DFT results

We ran optPBE-vdW on ordered AlTe0.5Se0.5 in P-6m2 and found that its hole eff. mass (directional harmonic avg.) is 0.391 m_0, its shear modulus (VRH average) is 14.26 GPa, its Young's modulus (Voigt–Reuss–Hill average) is 35.58 GPa, its single-crystal elastic constant C11 is 75.52 GPa and its single-crystal elastic constant C12 is 19.97 GPa.
When ScGaF6 in R-3 is calculated with DFT (r2SCAN) (remark: doubtful), the hole eff. mass (directional harmonic avg.) is 7.942 m_0.
When ordered Ba0.5Sr0.5Sc2S2Se2 in C222 is calculated with vdW-DF3-opt1, the hole eff. mass (directional harmonic avg.) is 1.633 m_0.
When BaLi2Se2 in I4/mmm is calculated with DFT (PBEsol), the hole eff. mass (directional harmonic avg.) is 0.543 m_0, the shear modulus (VRH average) is 24.95 GPa, the Young's modulus (Voigt–Reuss–Hill average) is 62.28 GPa, the single-crystal elastic constant C11 is 89.92 GPa and the single-crystal elastic constant C12 is 10.95 GPa.
When SnTiZrS6 in P3m1 is calculated with r2SCAN+D3(BJ), the hole eff. mass (directional harmonic avg.) is 0.919 m_0.
We ran MVS on ZnPbTe2 in P3m1 and found that its hole eff. mass (directional harmonic avg.) is 0.333 m_0.
We ran DFT (PBEsol) on ordered RbAuSe0.5Te0.25S0.25 in Imm2 and found that its hole eff. mass (directional harmonic avg.) is 0.704 m_0, its highest zone-center phonon frequency of the computed cell is 330.4 cm^-1 and its alloy formation enthalpy from the Amm2 parent compounds Rb2Au2SeTe and Rb2Au2SeS is 1.029 meV/atom.
When Mg4P2O in I4/mmm is calculated with MS-PBEl (remark: doubtful), the hole eff. mass (directional harmonic avg.) is 0.592 m_0.